First-principles data

At the r2SCAN level, K3Cd4F12 (Im-3) shows an interband ε_2 at 3 eV of 0.03 and an interband ε_2 at 5 eV of 0.00.
At the r2SCAN level, Y6As3PSe2 (C2/m) shows an interband ε_2 at 3 eV of 8.2 and an interband ε_2 at 5 eV of 8.8.
According to r2SCAN, LaIn2S4 (Cmcm) has an interband ε_2 at 0.5 eV of 7.6, an interband ε_2 at 0.75 eV of 6.1, an interband ε_2 at 1 eV of 5.4, an interband ε_2 at 1.25 eV of 4.0, an interband ε_2 at 1.5 eV of 3.3 and an interband ε_2 at 2 eV of 2.2.
At the r2SCAN level, Ba2Ca3Si7 (P-62m) shows an interband ε_2 at 3 eV of 18 and an interband ε_2 at 5 eV of 7.9.